Calculated properties

| crystal | symmetry | theory | density of states at the Fermi energy [per eV per atom] |
|---|---|---|---|
| CaScMgIn | F-43m | r2SCAN meta-GGA | 0.52 |
| Zr3NiIr2Zn3 intermetallic | P-62m, No. 189 | r2SCAN meta-GGA | 0.66 |
| manganese sulfide Mn5S8 | C2/m, No. 12 | r2SCAN meta-GGA | 0.36 |
| FeCo2 intermetallic | C2/m, No. 12 | r2SCAN meta-GGA | 0.67 |
| NiCu2Au | P4/mmm | r2SCAN meta-GGA | 0.36 |
| Ba5SrPd4 | C2/m | r2SCAN meta-GGA | 0.46 |
| yttrium ruthenium germanide Y3Ru2Ge2 | Pbcm, No. 57 | r2SCAN meta-GGA | 0.40 |
| ScRuIrSn intermetallic | F-43m, No. 216 | r2SCAN meta-GGA | 0.091 |
| LaPd7As2 | I4/mmm | r2SCAN meta-GGA | 0.41 |
| Ca2Pd3AuIn2 intermetallic | P3m1, No. 156 | r2SCAN meta-GGA | 0.44 |
| Y2CoNiGa4 intermetallic | Amm2, No. 38 | r2SCAN meta-GGA | 0.53 |
| ZrIrSn intermetallic | F-43m, No. 216 | r2SCAN meta-GGA | 1.59 |
| ZrCuAl2 intermetallic | R-3m, No. 166 | r2SCAN meta-GGA | 0.25 |
| Hf2ZnGa3 intermetallic | Cmmm, No. 65 | r2SCAN meta-GGA | 0.35 |
| Ni4Ir3 | I4/mmm | r2SCAN meta-GGA | 1.11 |
| SbAs3 | Pmmn, No. 59 | r2SCAN meta-GGA | 0.070 |